Calculations on MgHg2S2Se (Cmc21) with hybrid DFT (HSE06) yield a computed direct gap Eg,dir of 1.531 eV.
Calculations on xenon (Xe) (Im3̄m) (at 1.5 GPa) with GW (G0W0@HSE06) yield a computed band gap Eg of 9.46 eV. As measured, Xe (solid) at ambient pressure has a band gap of 9.3 eV (at normal density).